Calculated properties

At the HSE06 level, Hg vacancy in beta-HgS [F-43m] shows a (2+/+) defect level above the top of the valence band of 0.38 eV, a (2+/+) defect level below the bottom of the conduction band of 0.01 eV, a (+/0) defect level above the top of the valence band of 0.39 eV and a (+/0) defect level below the bottom of the conduction band of 0.00 eV.
At the r²SCAN level, the (101) surface of B11 ZrAg [P4/nmm] (ending in Ag over Ag) shows an electron work function of 3.99 eV.